HSE12 gives Ti2AlSi (space group P4/mmm, no. 123) an elastic Debye temperature θ_D of 642.2 K.

r²SCAN predicts that GaAlB2P4 (space group Pm, no. 6) (-2.4% (100) biaxial strain, out-of-plane dimension fixed) (remark: without LO-TO splitting) has a highest Γ-point phonon frequency of 759 cm-1.